{"compound": "orthorhombic HfO2(100) film on an amorphous Al2O3 substrate", "system": "O atom (bonded to 4 Al at 1.78 to 2.03 Å; 1.5 Å into the amorphous Al2O3 from the interface) in a stack", "method": "r2SCAN ΔSCF on HSE06 geometries", "remark": "atoms' shifts narrowly missed their lab check; one small model of the interface", "O 1s core-level shift with respect to the mean binding energy in the a-Al2O3 interior [eV]": -0.31}
{"compound": "bare a-HfO2", "system": "O atom (in C5H7O2; bonded to C, and to Hf of the surface; one of 2 alike) of reacted acetylacetone (enol) (split into C5H7O2 (on Hf) and H (on O)), θ = 0.84 nm⁻²", "method": "PBEsol ΔSCF on r2SCAN+rVV10 geometries", "remark": "not checked against measurements; one small patch, and a learned potential made the glass; other products may be lower", "O 1s core-electron binding energy (CEBE) shift referenced to O attached to C in an isolated Hacac molecule [eV]": 0.32}
{"compound": "amorphous In-Ga-Zn oxide (In:Ga:Zn = 2:1:3)", "system": "O atom (neighbours Ga at 1.85 Å (which has 3 O), Zn at 2.01 Å (4 O), In at 2.33 Å (5 O), In at 2.46 Å (6 O); 2.61 Å from the defect) at an O vacancy holding one H (charge -1; as H on metal; the missing O was bonded to 1 Ga and 3 Zn; nearest metals Ga at 1.8 Å, Zn at 1.9 Å, Zn at 2.5 Å, Zn at 2.9 Å and Zn at 3.3 Å)", "method": "LAK ΔSCF on r2SCAN geometries", "remark": "not checked against measurements; a learned potential made the glass; it may ionize in a larger cell; metals trap two of the electrons, and in HSE06 such forms are almost never as stable as charge +1; without the cell's charged background, about 0.2 eV higher per unit of positive charge", "O 1s chemical shift in binding energy, referenced to the average of all O sites in the defect-free film [eV]": 0.26}
{"compound": "bare (111)-oriented aluminum surface", "system": "O atom (in C5H7O2; bonded to C, and to Al of the surface; one of 2 alike) of the adsorbed product of the step Cu(acac)2 → Cu(acac)* + acac*, θ = 0.91 nm⁻²", "method": "RPBE ΔSCF on r2SCAN+rVV10 geometries", "remark": "not checked against measurements; the product may have lower forms", "EB(O 1s) + Φ(adsorbate-free surface) − EB(O 1s of O bonded to 2 H in gas-phase H2O) [eV]": -4.28}
{"compound": "bare Pd(111)", "system": "O atom (bonded to C, and to Pd of the surface) of intact adsorbed HCOOH, coverage 0.95 per nm²", "method": "PBEsol ΔSCF on r2SCAN+rVV10 geometries", "remark": "not checked against measurements", "O 1s binding energy shift relative to O bonded to C in gas-phase HCOOH (work function of the adsorbate-free surface added) [eV]": -1.66}
{"compound": "monoclinic ZrO2", "system": "tantalum–lanthanum complex (TaZr–LaZr), charge 0, atom: O with 1 Ta at 1.94 Å, 1 Zr at 2.12 Å and 1 La at 2.45 Å, 1.9 Å from the defect", "method": "HSE06 ΔSCF on r2SCAN geometries", "remark": "such values missed their lab check", "O 1s binding energy shift with respect to the corresponding site in the pristine bulk [eV]": 0.09, "O 1s core-level binding energy shift relative to the average over O sites in the perfect crystal [eV]": -0.16}
{"compound": "a-Al2O3/a-InGaZnO4 stack", "system": "O atom (bonded to 1 Ga at 1.91 Å, 1 Sn at 2.03 Å and 1 In at 2.14 Å; bonded to the added Sn; 1.5 Å into the amorphous InGaZnO4 from the interface) at Sn on Ga's site with added F (charge 0; 2.8 Å into the amorphous InGaZnO4 from the interface) in a stack", "method": "HSE06 ΔSCF", "remark": "atoms' shifts narrowly missed their lab check; one small model of the interface; includes a wider rearrangement of the stack", "O 1s binding energy shift with respect to the same atom without the defect [eV]": 0.40}
{"compound": "amorphous Ga-Zn oxide (Ga:Zn = 5:1)", "system": "O atom (neighbours Ga at 1.80 Å (which has 4 O), Ga at 1.82 Å (4 O), Zn at 1.97 Å (5 O)), defect-free, quenched sample 7", "method": "r2SCAN ΔSCF", "remark": "not checked against measurements; a learned potential made the glass", "O 1s chemical shift in binding energy, referenced to the average of all O sites in the defect-free film [eV]": -0.35}
{"compound": "a-Al2O3/a-InGaZn4O7 stack", "system": "O atom (bonded to 1 S at 1.59 Å and 2 Al at 1.83 to 2.13 Å; bonded to the added S; 1.7 Å into the amorphous Al2O3 from the interface) at an O vacancy with added S (charge +6; 0.9 Å into the amorphous Al2O3 from the interface) in a stack", "method": "r2SCAN ΔSCF on HSE06 geometries", "remark": "atoms' shifts narrowly missed their lab check; one small model of the interface; includes a wider rearrangement of the stack; an unsure alignment; atoms move off their sites; the passivant doesn't stay bonded at the defect", "O 1s binding energy shift with respect to the same atom without the defect [eV]": 3.24}
{"compound": "HfO2 (amorphous) on WS2 (monolayer)", "system": "O atom (bonded to 3 Hf at 2.02 to 2.07 Å; 5.0 Å from the defect's centre; 4.8 Å into the amorphous HfO2 from the other interface) at an O vacancy (charge 0; 4.2 Å into the amorphous HfO2 from the interface) in a stack", "method": "HSE06 ΔSCF on HSE06+D3(BJ) geometries", "remark": "atoms' shifts narrowly missed their lab check; one small model of the interface", "O 1s core-level shift with respect to the mean binding energy in the interior of a-HfO2 without the defect [eV]": 0.28}
{"compound": "amorphous Ga-Zn oxide (Ga:Zn = 2:1)", "system": "O atom (neighbours Ga at 1.85 Å (which has 4 O), Ga at 1.92 Å (4 O), Zn at 1.95 Å (3 O); 1.98 Å from the defect) at an O vacancy (charge +2; the missing O was bonded to 2 Ga and 1 Zn; nearest metals Ga at 2.3 Å, Zn at 2.3 Å, Ga at 2.4 Å, Ga at 3.1 Å and Ga at 3.4 Å)", "method": "LAK ΔSCF on r2SCAN geometries", "remark": "not checked against measurements; a learned potential made the glass; without the cell's charged background, about 0.2 eV higher per unit of positive charge", "O 1s chemical shift in binding energy, referenced to the average of all O sites in the defect-free film [eV]": 0.46}
{"compound": "bare (111)-oriented copper surface", "system": "O atom (bonded to C and Sn, and to 2 Cu of the surface) of intact adsorbed Sn(OMe)4, θ = 1.14 nm⁻²", "method": "RPBE ΔSCF on r2SCAN+rVV10 geometries", "remark": "not checked against measurements; partly dissociated, with a bond stretched by over 18%", "core-level O 1s binding-energy shift (relative to O bonded to C and Sn in gaseous Sn(OMe)4, after adding the adsorbate-free surface's work function) [eV]": -2.03}